Calculated properties

Zn4BeS5 (I-4) / r²SCAN+rVV10 / density 3.93 g/cm³ / energy above competing phases 8 meV/atom / cohesive energy 3.62 eV/atom
ZnSb2F8 (C2/m) / optB86b-vdW / density 4.78 g/cm³ / energy above competing phases 19 meV/atom
NdSiBO5 (P31) / r²SCAN+rVV10 / density 4.94 g/cm³ / energy above competing phases -23 meV/atom
YTiB4 (Cmmm) / r2SCAN meta-GGA / density 4.70 g/cm³ / energy above competing phases 121 meV/atom / cohesive energy 6.35 eV/atom / states at Fermi level 0.35 per eV per atom
Mg2In2S5 (P-3m1) / r2SCAN meta-GGA / density 3.56 g/cm³ / energy above competing phases 33 meV/atom / cohesive energy 3.70 eV/atom
Y4Pt3Si (Pmm2) / r2SCAN meta-GGA / density 9.02 g/cm³ / energy above competing phases 18 meV/atom / cohesive energy 6.00 eV/atom / states at Fermi level 0.62 per eV per atom
ilmenite-type LiAsO3 (R-3) / r2SCAN meta-GGA / density 4.54 g/cm³ / energy above competing phases -39 meV/atom / cohesive energy 4.31 eV/atom; vs measured: LiAsO3 (C2/c): density 3.66 g/cm³ (single crystal, pycnometry)
Ta2Ni3S8 (Pbam) / r2SCAN meta-GGA / density 5.37 g/cm³ / energy above competing phases -33 meV/atom / cohesive energy 4.99 eV/atom
Ag2WSe4 (I-42m) / r²SCAN+rVV10 / density 6.38 g/cm³ / energy above competing phases 94 meV/atom / cohesive energy 3.88 eV/atom
HfNb2C2 (Immm) / r2SCAN meta-GGA / density 9.28 g/cm³ / energy above competing phases 45 meV/atom / cohesive energy 7.63 eV/atom / states at Fermi level 0.27 per eV per atom
MnB4 (Pnnm) / r2SCAN meta-GGA / density 4.53 g/cm³ / energy above competing phases -34 meV/atom / cohesive energy 5.83 eV/atom / states at Fermi level 0.05 per eV per atom; vs measured: MnB4 (monoclinic): density 4.45 g/cm³ (theoretical density)
Fe2MoAl (Fm-3m), no spin / r2SCAN meta-GGA / density 8.01 g/cm³ / cohesive energy 4.57 eV/atom / states at Fermi level 1.651 per eV per atom
HfGeTe4 (Cmc21) / r²SCAN+rVV10 / density 7.11 g/cm³ / energy above competing phases -14 meV/atom / cohesive energy 3.99 eV/atom; vs measured: density 7.35 g/cm³ (orthorhombic, 113 K, X-ray density)
Mg2Ga2S5 (P-3m1) / vdW-DF3-opt2 / density 3.20 g/cm³ / energy above competing phases 5 meV/atom
sulvanite-type copper tantalum telluride / r2SCAN meta-GGA / density 6.91 g/cm³ / energy above competing phases -91 meV/atom / cohesive energy 3.92 eV/atom
La3NiGa10 (Immm) / r²SCAN+rVV10 / density 6.90 g/cm³ / energy above competing phases -3 meV/atom / cohesive energy 4.09 eV/atom / states at Fermi level 0.29 per eV per atom
BaSn3O4 (P-62c) / r2SCAN meta-GGA / density 5.92 g/cm³ / energy above competing phases 29 meV/atom / cohesive energy 4.72 eV/atom
Lu(OH)2Cl (P21/m) / rev-vdW-DF2 / density 5.90 g/cm³ / energy above competing phases -31 meV/atom
RhHgTl3 (C2/m) / r²SCAN+rVV10 / density 12.85 g/cm³ / energy above competing phases 81 meV/atom / cohesive energy 2.68 eV/atom / states at Fermi level 0.43 per eV per atom
ZrTi2N4 (Cmcm) / r2SCAN meta-GGA / density 5.56 g/cm³ / energy above competing phases 12 meV/atom / cohesive energy 6.61 eV/atom / states at Fermi level 0.06 per eV per atom
D03 Ta3W (Fm-3m) / r2SCAN meta-GGA / density 17.36 g/cm³ / energy above competing phases 24 meV/atom / cohesive energy 8.00 eV/atom / states at Fermi level 0.98 per eV per atom
Sn4S5 (I4/m) / r²SCAN+rVV10 / density 4.87 g/cm³ / energy above competing phases 105 meV/atom / cohesive energy 3.67 eV/atom / states at Fermi level 0.37 per eV per atom
Ni6Si2B (P-62m) / DFT (PBEsol) / density 7.76 g/cm³ / energy above competing phases -11 meV/atom / states at Fermi level 0.43 per eV per atom
ZnBeTe2 (P-4m2) / r2SCAN meta-GGA / density 5.36 g/cm³ / energy above competing phases 19 meV/atom / cohesive energy 2.95 eV/atom